Simulation summary

HfZrO4 (Pc), Si on Hf's site next to W on Hf's site, polar orthorhombic phase, Hf and Zr in alternate (001) planes, charge 0, spin 1, about C1 symmetry by hybrid DFT (HSE06) => integrated spin density summed over all Hf sites 0.02 electrons, integrated spin density summed over all O sites 0.41 electrons, integrated spin density summed over all Si sites 0.00 electrons, integrated spin density summed over all W sites 1.50 electrons, integrated spin density summed over all Zr sites 0.07 electrons
monoclinic ZrO2 (P21/c), pair made of Ga substituting for Zr and La substituting for Zr (Ga(Zr)–La(Zr)), charge -1, spin 1/2, about C1 symmetry, nucleus: Ga with 5 O at 1.91 to 2.05 Å, part of the defect, 2.89 Å from the atom with the most spin by PBEsol on HSE06 geometries (remark: this charge is never the stable one) => ⁶⁹Ga quadrupolar coupling constant CQ -11.5 MHz, net unpaired spin inside the atomic Voronoi polyhedron -0.003 electrons